Calculated properties

m-ZrO2, aluminum incorporated on the zirconium sublattice adjacent to strontium incorporated on the zirconium sublattice, charge state -3 by r2SCAN → Bader charge on a single O atom at 4.0 Å from the defect centre -1.36 e, Bader charge on a single O atom at 4.4 Å from the defect centre -1.36 e
β-Si3N4, palladium incorporated on the silicon sublattice, charge -1, spin 3/2, about Cs symmetry, nucleus: Si with 4 N at 1.68 to 1.75 Å, 2.96 Å from the atom with the most spin by HSE06 (remark: the ground state is unsure) → spin density integrated over the atom's Voronoi cell 0.011 electrons, s-projected spin magnetization within the atom's PAW sphere -0.001 electrons, d contribution to the site's PAW-sphere spin magnetisation 0.006 electrons
AlF3(s) [R-3c], etch reaction AlF3(s) + 2 N2H4(g) → AlF3(N2H4)2(g) by HSE06-D3(BJ)//r2SCAN+rVV10 (remark: only r2SCAN+rVV10 has a lab check's verdict) → overall reaction energy, normalized per atom removed 0.32 eV
the gas-phase dissociative ionization e⁻ + Co(allyl)(CO)2 → Co(CO)2 + allyl⁺ + 2 e⁻ by CCSD(T)//ωB97X-D3(BJ) (remark: not checked against measurements; some of this molecule's thresholds have a large triples correction) → thermochemical threshold at 0 K 11.18 eV
amorphous multicomponent oxide with In, Ga and Zn cations in a mole ratio of 10:1:1, In atom (bonded to 5 O; 3.94 Å from the defect) at an O vacancy with one H 2.7 Å away (charge -1; as H on metal; the missing O was bonded to 3 In; the metals nearest to the vacant site are Ga at 1.6 Å, In at 2.1 Å, In at 2.1 Å, In at 2.2 Å and In at 3.9 Å) by HSE06 on r2SCAN geometries (remark: such values missed their lab check, which had only other elements; a learned potential made the glass; it may ionize in a larger cell; metals trap two of the electrons, and in HSE06 such forms are almost never as stable as charge +1) → quadrupole coupling constant C_Q of ¹¹⁵In -166 MHz
antipolar orthorhombic (Pbca) Hf0.5Zr0.5O2 doped with 3.12 cat.% Sr, charge-compensated by oxygen vacancies on 1.56% of the O sites, polar-phase (001) in-plane lattice, ε_∥ = +3%, this phase in its lowest-energy epitaxial orientation, single quasirandom Zr16Hf15SrO63 supercell by r2SCAN+rVV10 (remark: not checked against measurements) → energy referenced to the polar Pca21 film -36.5 meV per formula unit
reactant complex of the gas-phase protolysis SiH2(N(CH3)2)(OH) + H2O → SiH(N(CH3)2)(OH)2 + H2, multiplicity: singlet by r2SCAN-D4//ωB97X-D3(BJ) (remark: not checked against measurements) → H_rel (298 K, separated reactants as zero) -31.3 kJ/mol
wurtzite BeO [P63mc], hydrogen interstitial adjacent to a hydrogen interstitial, charge 0, C3v symmetry, atom: the other of the defect's two H, with 1 H as neighbours by r2SCAN → ω_E (stiffest axis, all other atoms clamped) 3565 cm-1, Einstein wavenumber along the intermediate principal axis (all other atoms fixed) 998 cm-1, Einstein wavenumber along the softest principal axis (all other atoms fixed) 995 cm-1
MoO2Br2 on Si-terminated Mo3Si(110) with 17.7 preadsorbed Si atoms per nm², in-plane cell area 1.35 nm² by RPBE//rev-vdW-DF2 (remark: the same calculation in rev-vdW-DF2 missed its lab check on clean surfaces; the surface itself rearranges; an adsorbed state may be short-lived; it may split as it lands; the search may have missed a lower arrangement of the layer) → E_ads − E_ads(clean surface), positive if weaker 0.60 eV
cleavage of NiCl2* into NiCl* + Cl* on a δ-Ni2Si(100) slab (cell axes b < a < c) terminated by Ni and pre-covered by 9.6 O per nm², in-plane cell area 1.05 nm² by RPBE//rev-vdW-DF2 (remark: the surface itself rearranges; an adsorbed state may be short-lived; it may split as it lands; the layer has a lower arrangement that the search missed; the barrier may be too high, as the path starts above the reactants' lowest state; the layer rearranges into a higher form than its reference, and a lower one may exist; may include a further rebuilding of the surface; the saddle is mainly another motion than the bond's breaking) → E_a from the adsorbed reactant 0.78 eV
cubic Si [Fd-3m], Ta_Si at the 60° perfect dislocation, Burgers vector 1/2⟨110⟩, line along ⟨110⟩, glide plane (111), core structure: glide set, with a 5/7 ring and its core atoms paired along the line, one defect per 15.4 Å of line by r2SCAN (remark: not checked against measurements) → +1/0 charge-state transition energy in the bulk crystal, away from the dislocation, referenced to the bulk valence band edge 0.15 eV, 0/-1 charge-state transition energy in the bulk crystal, away from the dislocation, referenced to the bulk valence band edge 0.51 eV
ZnO, gallium incorporated on the zinc sublattice adjacent to an oxygen vacancy, total spin moment of 0 μB in the +3 charge state and 1 μB in the +2 charge state, with a metastable structure in the +2 charge state by HSE06 + one-dimensional multiphonon theory (remark: one charge is never the lowest (negative U); the pair isn't bound at some charges; from an extrapolated curve; near or past the s-wave limit, so it only shows fast capture; such values missed their lab check badly, and real capture can be far faster) → direct non-radiative multiphonon capture cross-section for electrons at 300 K, defect initially in charge state +3 1.8e-11 cm², direct non-radiative multiphonon capture cross-section for electrons at 150 K, defect initially in charge state +3 3.9e-11 cm², direct non-radiative multiphonon capture cross-section for electrons at 450 K, defect initially in charge state +3 1.1e-11 cm², electron capture coefficient C_n at 300 K by direct multiphonon capture, initial charge state +3 0.00043 cm³/s, local Arrhenius activation energy of the electron-capture cross-section σ_n at about 300 K, trap charge +3 before capture -0.03 eV
cubic Y2O3 [Ia-3], Si on Y's site next to Si on Y's site, charge +1, spin 1/2, on the Y site with 6 O at a mean 2.28 Å and the Y site with 6 O at a mean 2.28 Å, about C1 symmetry, nucleus: Y with 6 O at 2.17 to 2.56 Å, with the most spin by PBEsol on HSE06 geometries (remark: hardly checked against measurements for such a metal; this charge is never the stable one; the orbital term is left out, and may be large; the isotropic part lacks core polarization) → isotropic hyperfine constant a of yttrium-89 -107 MHz, anisotropic ⁸⁹Y hyperfine parameter b (A∥ = a + 2b) -2.70 MHz
oxygen vacancy in amorphous In–Hf–Zn–O (In:Hf:Zn = 3:1:2), site mean by r2SCAN + transition-state theory (remark: a learned potential made the glass; not checked against measurements; leaves out hops that are too fast for the theory, which lowers the mean) → log10 of the vacancy jump rate in Hz at 250 °C, lowest-barrier jump, charge state +2 7.5, log10 of the vacancy jump rate in Hz at 400 °C, lowest-barrier jump, charge state +2 8.7
aqueous reaction of the OH⁻ ion with ZrF3-NH2 (a model cluster for the oxidised surface of zirconium nitride) that breaks the Zr–N bond, 1 M etchant, +3 explicit H2O, hydrolytic cleavage by DLPNO-CCSD(T)/CBS//B3LYP-D4 plus ωB97M-V/SMD solvation (remark: this method missed its lab check; the change with temperature is unreliable; the metal has fewer neighbors than in many solids, so may react far more easily than its film; the metal may hold too few waters; ωB97M-V's barriers on metals are below measured ones) → lg(k/s⁻¹) per bond from Eyring theory at 80 °C and c(etchant) = 1 mol/L 5.2
monoclinic HfO2 [P21/c], C on O's site next to Zr on Hf's site, charge +1, spin 1/2, on the O site with 3 Hf at a mean 2.08 Å, about C1 symmetry, nucleus: Zr with 6 O at 2.08 to 2.22 Å and 1 C at 2.14 Å, part of the defect, 2.14 Å from the atom with the most spin by DD-PBE0 on HSE06 geometries (remark: the isotropic part lacks core polarization) → axial hyperfine parameter b of ⁹¹Zr (defined by A∥ = a + 2b) -2.28 MHz
C2H3O3⁻ binding to [Ce(H2O)8]³⁺ in water (giving [Ce(C2H3O3)(H2O)7]²⁺ + H2O), ligand, in any protonation state: glycolate by PBE0-D3(BJ)/SMD//B3LYP-D4 with 12 explicit outer waters (remark: the same calculation in ωB97M-V/SMD missed its lab check; the method's mean absolute error on like measurements is 3.3 log units) → log10 of the stability constant at 25 °C 3.1
gas-phase dissociative ionization e⁻ + LaEt2(NH2) → LaEt2⁺ + NH2 + 2 e⁻ by B2GP-PLYP-D3(BJ)//ωB97X-D3(BJ) (remark: not checked against measurements) → thermochemical threshold at 0 K 8.70 eV
decomposition of SiCl3F* into SiCl2F* and Cl* over Ni/Si-terminated NiSi(010) (lattice constants ordered b < a < c) by RPBE//rev-vdW-DF2 (remark: the reactant is unbound in this method, so this means little) → E_a from the adsorbed reactant 0.90 eV
Rh(CH2CHCH2)2(CH2CHCH)/Rh(100) adsorption system by optB88-vdW//rev-vdW-DF2 (remark: the same calculation in rev-vdW-DF2 missed its lab check; a bond is so stretched that an adsorbate may be little more than its pieces; some starts fell apart, so it may be short-lived) → E_f [reference phases: Rh(s), CH4(g), H2(g)] 6.31 eV
TiN [Fm-3m], in shear on (111) along [11-2], other stresses relaxed by r2SCAN → shear stress (true) at 1.4% applied shear strain 3.14 GPa, shear stress (true) at 3.5% applied shear strain 7.74 GPa, shear stress (true) at 7% applied shear strain 15.1 GPa, shear stress (true) at 10.5% applied shear strain 22.4 GPa, shear stress (true) at 14% applied shear strain 28.8 GPa
the reactant complex of the gas-phase abstraction Sc(Me-amd)Cp2 + OH → Sc(CH3NC(CH2)NCH3)Cp2 + H2O, doublet; Me-amd: N,N'-dimethylacetamidinate by ωB97X-D3(BJ) → entropy relative to the separated reactants at 298 K and 1 bar -152.2 J/(mol K), N···O separation in the additional bonding contact between the reactants 2.31 Å, Mayer bond order (MBO) of the additional N–O bond linking the reactants 0.21, Hirshfeld charge of the first reactant fragment 0.13 e, fragment spin population of reactant 1 0.23
clean (111) facet of bixbyite-structured In2O3, C atom (bonded to H, O and 2 C) of intact adsorbed iPrOH, coverage = 0.56/nm2 by HSE06 ΔSCF on r2SCAN+rVV10 geometries → C 1s core-level binding energy (CLBE, from the surface's pre-adsorption vacuum level, aligned to one measured peak) 292.14 eV
antipolar Pbca phase of ZrO2 with uncompensated oxygen vacancies at 1.56% of the oxygen sites, Zr32O63 supercell in its lowest-energy orientation, clamped to the +2% biaxially strained (111) plane of the polar phase by HSE06 on r2SCAN+rVV10 geometries (remark: not checked against measurements) → energy referenced to the polar Pca21 film 3.9 meV per formula unit